Bi2Te2S (R-3m), +2.4% (0001) biaxial strain; PET-OMAD-S+D3(BJ) (machine-learned potential); E_strained − E_unstrained: 6.128 meV/atom; mean in-plane stress σ∥ (positive = tensile): 1.289 GPa
MgInAlO4 (R3m), +2% uniaxial strain along [1-100]; r2SCAN meta-GGA; E_strained − E_unstrained: 2.536 meV/atom; tension-positive uniaxial stress: 3.679 GPa
Mn2ReCSn (P4/mmm), +0.5% (001) biaxial strain; MACE-MPA-0 (machine-learned potential); E_strained − E_unstrained: 0.481 meV/atom; mean in-plane stress σ∥ (positive = tensile): 1.181 GPa
IrCS4 (P2_1/c), -0.75% strain applied along the [100] axis; PET-MAD-S 1.6 (machine-learned potential); E_strained − E_unstrained: 0.408 meV/atom; tension-positive uniaxial stress: -0.932 GPa
ordered MoS1.5Te0.5 (P3m1), [0001] axis strained by +4.5%, remaining dimensions unchanged; PBE+D3(BJ); E_strained − E_unstrained: 5.760 meV/atom; tension-positive uniaxial stress: 2.071 GPa
ordered Mg0.5Zn0.5O (P3m1), +1.2% strain applied along the [0001] axis; rigid-ion Morse (force field); E_strained − E_unstrained: 0.407 meV/atom; tension-positive uniaxial stress: 0.961 GPa
Ge3SiO8 (P2/m), +2.4% biaxial strain in the (010) plane; rigid-ion Morse (force field); E_strained − E_unstrained: 14.36 meV/atom; mean in-plane stress σ∥ (positive = tensile): 9.812 GPa
Be2YN2Cl (P-6m2), -0.8% biaxial strain in the (0001) plane; PET-OMat-S (machine-learned potential); E_strained − E_unstrained: 1.605 meV/atom; mean in-plane stress σ∥ (positive = tensile): -2.723 GPa
CSi3 (R3m), under biaxial strain of +2.4% in the (0001) plane, other dimensions fixed; MACE-MPA-0 (machine-learned potential); E_strained − E_unstrained: 7.835 meV/atom; mean in-plane stress σ∥ (positive = tensile): 3.389 GPa
delta-TiN, +2.4% (001) biaxial strain; MEAM (force field); E_strained − E_unstrained: 21.84 meV/atom; mean in-plane stress σ∥ (positive = tensile): 14.34 GPa
SiS2 (P2_1/c), +1.5% (100) biaxial strain; revPBE+D3(BJ); E_strained − E_unstrained: 2.574 meV/atom; mean in-plane stress σ∥ (positive = tensile): 1.240 GPa
ordered Sn0.25Si0.25Ge0.5 (P6_3mc), -0.8% (0001) biaxial strain; MACE-MPA-0 (machine-learned potential); E_strained − E_unstrained: 1.282 meV/atom; mean in-plane stress σ∥ (positive = tensile): -1.016 GPa
Mn2Fe5 (R-3m), +1.5% strain applied along the [0001] axis; MACE-MPA-0 (machine-learned potential); E_strained − E_unstrained: 1.559 meV/atom; tension-positive uniaxial stress: 3.014 GPa
K2PO3F (Pnma), [100] axis strained by +2.4%, remaining dimensions unchanged; PET-OMat-S (machine-learned potential); E_strained − E_unstrained: 0.957 meV/atom; tension-positive uniaxial stress: 0.707 GPa
ordered PbS0.5Se0.25Te0.25 (P2/m), under biaxial strain of -1.5% in the (001) plane, other dimensions fixed; optB88-vdW; E_strained − E_unstrained: 4.761 meV/atom; mean in-plane stress σ∥ (positive = tensile): -1.775 GPa
HfTiS2Se2, sheet, +3% biaxial strain in its plane; DFT (PBE); E_strained − E_unstrained: 16.05 meV/atom; average in-plane stress (tensile positive): 2.289 N/m
CsPt2Se3 (R-3m), -0.5% biaxial strain in the (0001) plane; PET-OMAD-S+D3(BJ) (machine-learned potential); E_strained − E_unstrained: 0.295 meV/atom; mean in-plane stress σ∥ (positive = tensile): -0.374 GPa
Ti2NbVO8 (Cmm2), +3.6% uniaxial strain along [010], other dimensions held; MACE-MPA-0 (machine-learned potential); E_strained − E_unstrained: 10.77 meV/atom; tension-positive uniaxial stress: 8.071 GPa
FeB-type TiSi (Pnma), +3.6% shear strain between [100] and [010]; MACE-MPA-0 (machine-learned potential); E_strained − E_unstrained: 8.124 meV/atom; shearing stress: 4.902 GPa
TaSbV2O10 (P4), under biaxial strain of +1.6% in the (001) plane, other dimensions fixed; PET-OMat-S+D3(BJ) (machine-learned potential); E_strained − E_unstrained: 2.653 meV/atom; mean in-plane stress σ∥ (positive = tensile): 2.250 GPa
PbSnO3 (Amm2), +2.25% biaxial strain in the (010) plane, other dimensions held; DFT-LDA; E_strained − E_unstrained: 12.39 meV/atom; mean in-plane stress σ∥ (positive = tensile): 6.228 GPa
HgTe (P3_221), +0.5% (0001) biaxial strain; DFT-LDA (remark: doubtful: it relaxed to a cell whose proportions differ from the given one's by over 8%); E_strained − E_unstrained: 0.294 meV/atom; mean in-plane stress σ∥ (positive = tensile): 0.340 GPa
NbP (I41md), -4.5% biaxial strain in the (100) plane, other dimensions held; PET-MAD-S 1.6+D3(BJ) (machine-learned potential); E_strained − E_unstrained: 83.97 meV/atom; mean in-plane stress σ∥ (positive = tensile): -21.21 GPa
TaN (P-62m), +2% (0001) biaxial strain; DFT (PBEsol); E_strained − E_unstrained: 18.30 meV/atom; mean in-plane stress σ∥ (positive = tensile): 12.99 GPa